DFT results

At the r²SCAN with the gap of HSE06, with independent particles level, perovskite SrBiO₃ shows a highest principal long-wave refractive index of 2.43 and an energy of the single oscillator that stands for its dispersion of 4.1 eV.
At the r²SCAN with the gap of HSE06, with independent particles level, Ca₂ScTaO₆ (space group #14) shows a highest principal long-wave refractive index of 2.01 and an energy of the single oscillator that stands for its dispersion of 9.5 eV.
At the r²SCAN+rVV10 with the gap of HSE06, with independent particles level, Tl₂CdGeTe₄ (space group #121) shows a highest principal long-wave refractive index of 3.50 and an energy of the single oscillator that stands for its dispersion of 3.3 eV.
At the r²SCAN with the gap of HSE06, with independent particles level, Ra₄ZrTi₃O₁₂ (space group #107) shows a highest principal long-wave refractive index of 2.18 and an energy of the single oscillator that stands for its dispersion of 7.9 eV.
According to r²SCAN+rVV10 with the gap of HSE06, with independent particles, CaBe2N2 (space group I4/mcm) has a highest principal long-wave refractive index of 2.16 and an energy of the single oscillator that stands for its dispersion of 7.5 eV.
At the r²SCAN with the gap of HSE06, with independent particles level, MgTeO₄ (space group #14) shows a highest principal long-wave refractive index of 1.91 and an energy of the single oscillator that stands for its dispersion of 10.2 eV.
According to r²SCAN with the gap of HSE06, with independent particles, CaLaMgTaO₆ (space group #7) has a highest principal long-wave refractive index of 2.01 and an energy of the single oscillator that stands for its dispersion of 9.9 eV.
At the r²SCAN with the gap of HSE06, with independent particles level, Ba₂La₂O₅ (space group #14) shows a highest principal long-wave refractive index of 2.03 and an energy of the single oscillator that stands for its dispersion of 9.3 eV.